Computed values

Mo diffusion in bulk fcc Rh
functional: r2SCAN
remark: this method missed its lab check
relative energy of substitutional Mo, referenced to the most stable Mo state there: 0.00 eV
relative energy of the substitutional Mo–vacancy pair on Rh sites, referenced to the most stable Mo state there: 1.73 eV

the reaction SiH3Cl* → SiH3* + Cl* on Ni/Si-terminated NiSi(111) precovered with 1.9 (EtCp) per nm², 1.54 nm² cell
functional: harmonic transition-state theory on RPBE//rev-vdW-DF2
remark: an adsorbed state may be short-lived; the reactant is unbound in this method, so this means little
200 °C forward rate constant, log10(k/s⁻¹): 10.5
300 °C forward rate constant, log10(k/s⁻¹): 10.8
400 °C forward rate constant, log10(k/s⁻¹): 11.0

an N vacancy with added H near the interface of Si3N4 on the polar faces of Al0.25Ga0.75N, 1.2 Å into the amorphous Si3N4 from interface 1, the metal face, (0001), of Al0.25Ga0.75N against Si3N4
functional: HSE06
remark: one site in one model; the passivant doesn't stay bonded at the defect; its depth differs with its charge; this method missed its lab check
+2/0 trap level above the Al0.25Ga0.75N valence band edge: 2.27 eV

otherwise clean Ge(001)-2×1 with an in-plane strain of +1.5%, reaction PH2* → PH* + H* (decomposition of an adsorbed fragment; the group's H moves to a surface Ge atom that is two bonds from its site, and its P atom bonds to a surface Ge atom that is two bonds from its site) at the two atoms of one dimer (Ge-PH2 and Ge-H), 2.64 nm² supercell
functional: HSE06-D3(BJ)//r2SCAN+rVV10
remark: not checked against measurements; a state with two lone dangling bonds may have a lower, spin-polarized form
reaction energy: 0.57 eV